Simulation summary

HSE gives the (100) surface of K3NiO2 (P42/mnm) (6.0 Å film) a CBM depth below vacuum of 1.6 eV. HSE gives the (100) surface of CuBiSF2 (Cmcm) (5.8 Å film) a CBM depth below vacuum of 3.6 eV. HSE predicts that a (010) slab of LiC₂HO₂ (P1̄, triclinic) (14.1 Å thick layer) has a CBM depth below vacuum of 2.8 eV. r²SCAN predicts that a (100) slab of Rb₂NiH₄ (I4/mmm, tetragonal) (8.8 Å thick layer) has a CBM depth below vacuum of 1.8 eV.